Calculated properties

Calculations on Ir on Pt's site at the 1/2⟨110⟩ 60° dislocation in Pt in Fm-3m (Burgers vector 1/2⟨110⟩, line along ⟨110⟩, glide plane (111), one defect per 8.3 Å of line) with PBEsol yield a nearest-neighbor distance of Ir in the bulk of 2.75 angstrom and a Lowdin charge of Ir, bulk of 0.16 e.
With r2SCAN, we obtain for an extra iridium atom in H-free silicon oxycarbide glass containing 9% C (net charge +2, mean of per-cell minimum-energy sites) (remark: this method missed its lab check; the glass is a bond-switching model) a NN distance around Ir of 1.84 angstrom.
With r2SCAN, we obtain for an extra Ir atom in OSG (SiCOH) with a CH3:Si ratio of 1:3 (net charge -1, mean of per-cell minimum-energy sites) (remark: this method missed its lab check; the glass is a bond-switching model) a NN distance around Ir of 1.57 angstrom.
Calculations on Ir replacing Mo at a ⟨100⟩ dislocation of edge character in Mo in Im-3m, No. 229 (b = ⟨100⟩, line direction ⟨011⟩, slip plane (011), defect spacing of 8.9 Å along the line) with PBEsol yield a nearest-neighbor distance of Ir in the bulk of 2.75 angstrom and a Lowdin charge of Ir, bulk of 0.23 e.